Calculated properties

Task: estimate the r2SCAN result for the complex formed by lithium at the gallium position and phosphorus at the nitrogen position in GaN (charge -2, C3v symmetry, local vibrational mode: the 7th highest of 7, in a phonon gap).
Answer: kinetic energy fraction of the mode localized on a P neighbor at 2.22 Å from the defect Li 0.32, squared amplitude of the normalized mass-weighted eigenvector on a nearby Ga atom (larger value of 2 such atoms) 0.12, fraction of the mode's kinetic energy localized on the defect's Li atom 0.11 and squared amplitude of the normalized mass-weighted eigenvector on a nearby Ga atom (smaller value of 2 such atoms) 0.02